Q: What does PBEsol on r²SCAN+rVV10 geometries give for perovskite SrHfO3 with 6 Sn for Hf in 8 formula units (one quasi-random cell, stress-free, space group P-1, pseudocubic axes a ≤ b ≤ c) (remark: not checked against measurements)?
A: The avg. Hf Born effective charge (BEC, aa component) is 5.48 e, the mean Hf BEC along b is 5.48 e, the average Born effective charge of Hf along the c axis is 5.72 e, the avg. O Born effective charge (BEC, aa component) is -2.37 e, the mean O BEC along b is -2.39 e and the average Born effective charge of O along the c axis is -2.40 e.